Simulation summary

- V_Si near the interface of SiO2 on strain-relaxed Si0.5Ge0.5(001), 1.8 Å into the Si0.5Ge0.5 from interface 2, at a site bonded to 1 Ge + 1 O + 2 Si: TASK (remark: one site in one model; shallow levels aren't counted) q(EF = E_VBM), Si0.5Ge0.5 0.00 e, most stable defect charge when the Fermi energy is at the bottom of the Si0.5Ge0.5 conduction band -2 e